First-principles data

- C (Fd3̄m), substitutional vanadium, net spin 1 μB at charge 0 and 2 μB at charge -1: HISS (remark: such values missed their lab check) Franck–Condon shift d_FC in charge state 0, from the geometry of charge state -1 0.06 eV, Huang–Rhys factor in charge state 0, starting from the geometry of charge state -1 0.64, ħω_eff, charge state q = 0, along the 0/-1 configuration coordinate 93 meV, Franck–Condon shift d_FC in charge state -1, from the geometry of charge state 0 0.06 eV, Huang–Rhys factor in charge state -1, starting from the geometry of charge state 0 0.65, ħω_eff, charge state q = -1, along the 0/-1 configuration coordinate 95 meV